Simulation summary

LaIrPt (Imma) by optB88-vdW -> formation enthalpy -0.87 eV/atom
AuGaS2 (I-42d), on the lattice of AgGaS2 by HSE06 -> mean NN distance 2.370 Å, avg. NN distance at the Au site (4 neighbors) 2.546 Å
MgZr₂O₅ (Cmcm) by r2SCAN+D3(BJ)-ATM (remark: doubtful) -> hole conductivity effective mass (directional harmonic mean) 1.205 m_e
CaCuIn₂ (Cmcm) by r2SCAN -> lowest optical-branch frequency at the BZ center (negative for an imaginary mode) 68.97 1/cm
Mg₂LaPd₂ (Fmmm) by HSE06 -> electronic density of states near the Fermi level (within about 0.4 eV) 0.428 states/eV per atom
Sc₂Au₂SnGe (P-4m2) by PBEsol (remark: doubtful) -> orientation-averaged phonon thermal conductivity at room temperature 10.33 W/m·K, average lattice thermal conductivity of the isotopically pure crystal at room temperature 10.39 W/m·K
Cu₂ScAlS₄ (I-42m) by HSE06 -> V/N 19.9 A^3/atom
Hf2ZnN (R-3m) by PET-OMat-S (machine-learned potential) (remark: without LO-TO splitting) -> highest optical phonon frequency at Γ 523 1/cm
LiGaF₄ (Cmmm) by PBEsol -> formation enthalpy -2.76 eV/atom
CsCl-type RhGa by HSE12s -> electronic density of states near the Fermi level (within about 0.2 eV) 0.249 states/eV per atom, average vF 6.743 10⁵ m/s
Na₂Ga₂SeTe₃ (C2) by optPBE-vdW -> formation enthalpy -0.67 eV/atom
Sr₂AuCu (Fm-3m) by HSE06 -> second-order elastic constant C44 14.55 GPa, Poisson's ratio (Voigt–Reuss–Hill average) 0.284, polycrystalline longitudinal elastic wave velocity vl 2.843 km s⁻¹, polycrystalline shear wave velocity 1.561 km s⁻¹, elastic Debye temperature θD 169.8 K
Pb₅SSe₃Te (I4mm), -1.5% uniaxial strain along [001] by MN15-L -> calculated minimum direct band gap 0.530 eV
AuGaTe₂ (P1), +1% biaxial strain in the (001) plane by rVV10 -> lowest optical-branch frequency at the BZ center (negative for an imaginary mode) 24.65 1/cm
NaGaSi (P4/nmm) by PET-OMAD-S (machine-learned potential) -> lowest optical-branch frequency at the BZ center (negative for an imaginary mode) 88.53 1/cm
Cu₂ZnSiS₂Te₂ (Fmm2) by M11 -> calculated electronic band gap 5.61 eV